{"compound": "AgAuBa2Bi2", "space_group": "Pmmn", "method": "DFT (r2SCAN)", "E_form [eV/atom]": -0.86}
{"compound": "AcBa2BiO6", "space_group": "C2/m", "method": "DFT (r2SCAN)", "E_form [eV/atom]": -2.56}
{"compound": "H3LiV", "space_group": "R-3c", "method": "DFT (r2SCAN)", "E_form [eV/atom]": -0.34}
{"compound": "Cl3HO3S2", "space_group": "P-1", "method": "r2SCAN+D4", "E_form [eV/atom]": -0.62}